{"formula": "Ti₂Ru₇", "sg": "Fmmm", "case": "under uniaxial strain of +0.5% in the [001] direction", "xc": "r2SCAN", "DOS near EF (about ±0.2 eV) [states/eV per atom]": 1.209, "energy difference ΔE with respect to the unstrained lattice [meV atom⁻¹]": 0.268, "applied uniaxial stress (σ > 0 for tension) [GPa]": 1.052}
{"formula": "Y₄AlS₃", "sg": "I4/mmm", "xc": "HSE06", "DOS near EF (about ±0.2 eV) [states/eV per atom]": 0.219, "arithmetic mean of the Voigt and Reuss shear moduli [GPa]": 52.15, "aggregate Young's modulus Y (VRH) [GPa]": 128.4, "c11 [GPa]": 193.0, "c12 [GPa]": 24.08, "c13 [GPa]": 22.34}
{"formula": "SrAsF", "sg": "Cmcm", "xc": "HSE06", "calculated band gap [eV]": 0.0}
{"formula": "NaBeAs", "sg": "P63/mmc", "case": "+2% biaxial strain in the (10-10) plane, other dimensions held", "xc": "r2SCAN", "lowest q = 0 optical phonon frequency ν_opt (minus sign if imaginary) [cm-1]": 61.86, "mean electronic dielectric constant ε∞": 7.043, "isotropically averaged refractive index n(λ → ∞)": 2.654}
{"formula": "PbBi₂O₆", "sg": "P-31m", "case": "7.5 GPa", "xc": "HSE06@PBE", "calculated Eg^dir [eV]": 1.302}
{"formula": "SrI₂", "sg": "P6₃/mmc", "xc": "DSH", "calculated Eg^dir [eV]": 3.707}
{"formula": "Pb₃Sn₂CdTe₆", "sg": "C2/m", "case": "0.5 GPa", "xc": "PBEsol", "average volume per atom [Å³ per atom]": 31}
{"formula": "SmInTe₂", "sg": "R-3m", "xc": "PET-OMat-S (machine-learned potential)", "arithmetic mean of the Voigt and Reuss shear moduli [GPa]": 18.68, "aggregate Young's modulus Y (VRH) [GPa]": 45.76, "c11 [GPa]": 50.60, "c12 [GPa]": 12.04, "c13 [GPa]": 18.95, "c33 [GPa]": 48.49}
{"formula": "Hf₃S₅Te", "sg": "P31m", "xc": "HSE03", "calculated Eg^dir [eV]": 1.786, "hole eff. mass (directional harmonic avg.) [m_0]": 0.446}
{"formula": "Ti₂V₃Fe", "sg": "R-3m", "xc": "HSE06", "ΔEf [eV per atom]": 0.0}
{"formula": "Au₃AgSn₃", "sg": "Cm", "xc": "PET-OMat-S (machine-learned potential)", "lowest q = 0 optical phonon frequency ν_opt (minus sign if imaginary) [cm-1]": 32.10}
{"formula": "Sc4RhCu2Al", "sg": "R-3m", "xc": "PET-OMat-S (machine-learned potential)", "compression modulus [GPa]": 94}
{"formula": "FePdPtAu₅", "sg": "Pmm2", "xc": "PBEsol", "remark": "not the ground state", "compression modulus [GPa]": 188}
{"formula": "C₂H₄N₂NiO₄", "sg": "P2₁/c", "xc": "r²SCAN+rVV10", "remark": "not the ground state", "hole eff. mass (directional harmonic avg.) [m_0]": 4.706, "maximum local spin moment [Bohr magnetons]": 1.682}
{"formula": "C6H6FNO", "sg": "P21", "xc": "rVV10", "average volume per atom [Å³ per atom]": 10}
{"formula": "VCoGe", "sg": "Pnma", "case": "-2.4% biaxial strain in the (001) plane", "xc": "LDA", "calculated band gap [eV]": 0.0}
{"formula": "HfZr₄CN₄", "sg": "R3m", "case": "under uniaxial strain of +0.5% in the [1-100] direction", "xc": "r2SCAN", "a [Å]": 3.265, "cell parameter along the c axis [Å]": 39.76, "mass per unit volume [g/cm^3]": 8.321, "mean nearest-neighbour (NN) spacing [Å]": 2.276, "shortest Zr nearest-neighbour distance [Å]": 2.278, "longest Zr–neighbour distance in the first coordination sphere [Å]": 2.382}
{"formula": "AlO₂", "sg": "P-1", "xc": "r²SCAN+D3(BJ)", "calculated band gap [eV]": 3.1}
{"formula": "LuFeGe₂", "sg": "Cmcm", "case": "lattice parameters set to YFeGe₂ values", "xc": "r2SCAN", "DOS near EF (about ±0.2 eV) [states/eV per atom]": 0.807}
{"formula": "Ag₂BiScSe₄", "sg": "Amm2", "xc": "PBEsol", "strong-absorption edge at α = 10 × 10⁴ cm⁻¹ [eV]": 1.575, "spectral reflectance at 589 nm [%]": 39.58, "refractive index at 589 nm": 4.044, "optical extinction coefficient at a wavelength of 589 nm": 1.154, "refractive index at 193 nm": 1.476, "optical extinction coefficient at a wavelength of 193 nm": 1.544}
{"formula": "C₂HgN₂Se₂", "sg": "P2₁/c", "case": "-3% axial strain along [010] at fixed cross-section", "xc": "HSE06+D3", "mean nearest-neighbour (NN) spacing [Å]": 1.540, "shortest Se nearest-neighbour distance [Å]": 1.820, "longest Se–neighbour distance in the first coordination sphere [Å]": 1.820}
{"formula": "RuCo₂Ni₂Al₅", "sg": "R3m", "xc": "PET-OMat-S (machine-learned potential)", "compression modulus [GPa]": 170}
{"formula": "TaIr", "sg": "P4/nmm", "xc": "HSEsol", "DOS near EF (about ±0.2 eV) [states/eV per atom]": 0.633, "average band velocity magnitude at EF [10⁵ m/s]": 5.449}
{"formula": "Pt7Ag", "sg": "Fm-3m", "xc": "GFN1-xTB (tight binding)", "average volume per atom [Å³ per atom]": 17}
{"formula": "LiSc2OsO6", "sg": "P21/c", "case": "+1.5% biaxial strain in the (001) plane, other dimensions held", "xc": "r2SCAN", "magnetic moment [μB per atom]": 0.3}
{"formula": "TlFeCl6", "sg": "R-3", "xc": "HSE06", "maximum local spin moment [Bohr magnetons]": 4.083}
{"formula": "Hg₂MgSeTe₂", "sg": "P3m1", "xc": "PET-OMat-S (machine-learned potential)", "arithmetic mean of the Voigt and Reuss shear moduli [GPa]": 13.62, "aggregate Young's modulus Y (VRH) [GPa]": 36.25, "c11 [GPa]": 59.59, "c12 [GPa]": 27.53, "c13 [GPa]": 22.30, "c33 [GPa]": 57.44}
{"formula": "C₆H₁₆O₄P₂", "sg": "P-1", "xc": "B1WC", "calculated band gap [eV]": 4.8}
{"formula": "HfPtAu7", "sg": "Imm2", "xc": "HSE06", "average volume per atom [Å³ per atom]": 18}
{"formula": "PtAg₃", "sg": "Pm-3m", "case": "strained +3.6% in shear between [001] and [110]", "xc": "r²SCAN-L", "DOS near EF (about ±0.2 eV) [states/eV per atom]": 0.252, "average band velocity magnitude at EF [10⁵ m/s]": 9.526, "energy difference ΔE with respect to the unstrained lattice [meV atom⁻¹]": 3.272, "τ_shear [GPa]": 1.850}
{"formula": "HfV₂SnS₈", "sg": "P2/m", "case": "lattice parameters set to TiV₂SnS₈ values", "xc": "LDA", "DOS near EF (about ±0.4 eV) [states/eV per atom]": 0.541, "near-EF spin polarization [%]": 53.91, "maximum local spin moment [Bohr magnetons]": 1.006}
{"formula": "Cr₃Pd", "sg": "Pm-3n", "case": "lattice parameters set to V₃Pd values", "xc": "AM05", "maximum local spin moment [Bohr magnetons]": 0.003}